Zn47Cr15Zr2N64 [Cm] / r2SCAN / heat of formation: -0.3 eV per atom
tetragonal intermetallic Y2Au2In [P4/mbm, #127] / r2SCAN / net spin moment: 0.0 μ_B/atom